| compound | space group | case | method | remark | result |
|---|---|---|---|---|---|
| ZrPtGe | Pnma | +0.5% biaxial strain in the (001) plane | TASK | - | DOS near E_F (about ±0.4 eV) 0.196 states/eV per atom |
| MnFe5Ga6 | Immm | - | HSE03 | not the ground state | DOS near E_F (about ±0.4 eV) 0.251 states/eV per atom; electron spin polarization in an energy window around E_F -10.74 %; max. atomic spin moment m_s 3.598 μ_B |